First-principles data

According to LAK on r2SCAN geometries, an In atom (bonded to 6 O; 3.84 Å from the defect) at an O vacancy (charge 0; the missing O was bonded to 4 In; nearest metals In at 2.1 Å, In at 2.2 Å, In at 2.6 Å, In at 2.7 Å and Zn at 3.3 Å) in amorphous indium-zinc oxide (5:1 In:Zn) (remark: such values missed their lab check, which had only other elements; a learned potential made the glass; the structure isn't a minimum in HSE06) has a ¹¹⁵In NQCC (C_Q) of 188 MHz.
According to r²SCAN, an In atom (bonded to 6 O at 2.10 to 2.27 Å) in In2O3 (amorphous) (pristine structure from quench run 2) (remark: such values missed their lab check, which had only other elements; a learned potential made the glass; the sign means little, as η is near 1) has a ¹¹⁵In NQCC (C_Q) of -127 MHz and an asymmetry parameter of the nuclear quadrupole interaction of 0.92.
According to LAK on r2SCAN geometries, an In atom (bonded to 5 O at 2.03 to 2.28 Å) in low-density amorphous structure of InGaZnO4 at 4.75 grams per cubic centimetre (pristine structure from quench run 1) (remark: such values missed their lab check, which had only other elements; a learned potential made the glass) has a ¹¹⁵In NQCC (C_Q) of 229 MHz.
According to r²SCAN, an In atom (with a share of the trapped electrons; neighbours O at 2.10, 2.17, 2.40 and 2.64 Å; nearest metal In at 3.02 Å; 4.35 Å from the defect) at interstitial H (charge -1; as a hydroxyl; nearest metals Ga at 2.4 Å, Ga at 2.4 Å, Ga at 2.6 Å, In at 2.9 Å and In at 3.1 Å) in amorphous indium-gallium oxide (1:1 In:Ga) (remark: such values missed their lab check, which had only other elements; a learned potential made the glass; it may ionize in a larger cell; metals trap two of the electrons, and in HSE06 such forms are almost never as stable as charge +1; includes a lasting rearrangement of the glass) has a ¹¹⁵In NQCC (C_Q) of 280 MHz and an asymmetry parameter of the nuclear quadrupole interaction of 0.46.